Calculated properties

Crystal	Space group	System	Functional	Wavenumber of the lowest-lying optical phonon at the Brillouin zone centre (negative if imaginary) [cm⁻¹]
graphite (C)	P6₃/mmc	(0001)-plane biaxial strain: -0.5%	DFT (LDA)	44.47